Calculated properties

When Gd2Au2GaP in P-6m2 is calculated with DFT (PBEsol) (remark: doubtful), the spin polarization P close to the Fermi level is 29.52 %.
We ran DFT (PBEsol) on TaMnFe4 in P-6m2 and found that its spin polarization P close to the Fermi level is -0.07 % and its largest atomic spin magnetic moment is 2.966 μ_B.
Experimentally, unstrained Mn3AlC (perovskite type, Pm-3m) has an ordered moment of 1.25 μB (for Mn). When antiperovskite Mn3AlC (in the unit cell of Mn3ZnC) is calculated with DFT (PBE), the spin polarization P close to the Fermi level is -38.66 % and the largest atomic spin magnetic moment is 1.482 μ_B.
When Si2CrMo2N5 in R3m is calculated with DFT (PBEsol) (remark: not the ground state), the spin polarization P close to the Fermi level is 21.74 %.
We ran DFT (PBEsol) on Fe5Co2 in Fmmm and found that its spin polarization P close to the Fermi level is -14.63 % and its largest atomic spin magnetic moment is 2.419 μ_B.
We ran DFT (PBE) on SbFeNi2O6 in R3 and found that its spin polarization P close to the Fermi level is -99.59 % and its largest atomic spin magnetic moment is 1.488 μ_B.
We ran DFT (PBEsol) on VNbO4 in I-4m2 (remark: doubtful: differences from other cells or methods may come from unequal k-meshes, smearings or other settings) and found that its spin polarization P close to the Fermi level is 89.72 %.
We ran DFT (PBEsol) on Fe3Pt4Ni5 in Amm2 (+4.5% biaxial strain in the (010) plane, other dimensions held) and found that its spin polarization P close to the Fermi level is -52.88 %, its largest atomic spin magnetic moment is 3.116 μ_B, its ΔE vs. the undeformed cell is 72.10 meV atom⁻¹ and its average in-plane stress (tensile positive) is 18.75 GPa.